First-principles data

Calculations on MgSnO (I4/mmm) with r2SCAN+rVV10 yield a formation energy of -1.73 eV/atom. With r2SCAN+rVV10, we obtain for Ga3CrTe6 (C2/m) a density of 5.67 g/cm³, an energy above competing phases of 15 meV/atom and a cohesive energy of 3.17 eV/atom. Calculations on InTiWN2 (Cmcm) (non-spin-polarized) with r²SCAN yield a computed band gap of 0.00 eV. With r2SCAN+rVV10, we obtain for LiAuTe (311) (F-43m) a surface energy of 0.54 J/m2. Calculations on HoOBr (R-3m) with HSE (remark: 4f levels left out) yield a computed least direct gap of 5.28 eV. Calculations on BaBiAs2 (C2/m) with r²SCAN yield a computed band gap of 0.00 eV. Calculations on NiCoScF7 (P21/c) with r2SCAN+U yield a net magnetic moment of 0.00 μB/atom. With r2SCAN+rVV10, we obtain for ScGeF7 (P21) a net magnetic moment of 0.00 μB/atom. With r2SCAN+rVV10, we obtain for Au4Bi2S (Pm) an energy above competing phases of 52 meV/atom, a cohesive energy of 3.40 eV/atom and a states at Fermi level of 0.26 per eV per atom. With r²SCAN, we obtain for Pt2TeO6 (P31m) a formation energy of -0.63 eV/atom. With r²SCAN, we obtain for CuVO3 (10-11) (R3c) (remark: may be polar) a surface energy of 0.67 J/m2. Calculations on MoRe3C2 (0001) (P-6m2) with r²SCAN yield a surface energy of 3.61 J/m2.